{"formula": "hafnon (HfSiO4)", "case": "complex of B on the Si site and Y on the Hf site, q = 0, point group Cs", "xc": "RPBE at r2SCAN's lattice", "mean distance from B to 2 O neighbours (for the defect's B) [Å]": 1.384}